Computed values

Crystal	Case	Functional	Remark	Highest occupied level of the slab (before the step, relative to vacuum) [eV]	Lowest unoccupied level of the slab (before the step, relative to vacuum) [eV]	Change in the cell's outward dipole (with the products adsorbed, from the surface before the step) [e Å]
amorphous SiO2 with 4.1 OH per nm²	etch step (*O)3SiF + Cl2(g) → (*O)2SiClF + *OCl (Cl2 breaking the Si-O back bond), at the Si that starts bonded to F at 1.59, O at 1.60, O at 1.63 and O at 1.63 Å, whose 1.63 Å bond breaks, 1.45 nm² cell	r²SCAN+rVV10	one patch of a glass that a learned potential made; one site of one small amorphous model; the reference surface relaxed to a lower form; the surface is metastable, as it has a lower form	-8.27	-1.97	0.03